Crystal & Space group & Method & Total magnetic moment per atom [Bohr magnetons per atom] \\
\hline
tetragonal LaGaTe$_3$ & P4/mmm & r2SCAN+rVV10 & 0.00 \\
BaFeTe3 & P1 & r²SCAN & 0.00 \\
triclinic Cs$_8$Ga$_7$TcO$_{16}$(OH)$_4$ & P1 & r2SCAN+rVV10 & 0.00 \\
monoclinic ScHf$_2$N & C2/m & r²SCAN & 0.00 \\
monoclinic WSb$_2$Se$_5$ & C2 & r2SCAN+rVV10 & 0.00 \\
monoclinic ZnSbCl$_7$ & P2$_1$ & r2SCAN+rVV10 & 0.00 \\
monoclinic In$_2$SbTe$_2$ & Cm & r2SCAN+rVV10 & 0.00 \\
cubic Th$_3$P$_2$N$_2$ & I2$_1$3 & r²SCAN & 0.00 \\
orthorhombic MgB$_4$O$_7$ (magnesium tetraborate) & Ama2 & r2SCAN+rVV10 & 0.00 \\
orthorhombic CuNbO$_4$ & Pbcm & r²SCAN & 0.00 \\
monoclinic Y$_2$BiO$_5$ & P2$_1$/c & r2SCAN+rVV10 & 0.00 \\
monoclinic CuIn$_2$GeO$_6$ & C2/m & r²SCAN & 0.00 \\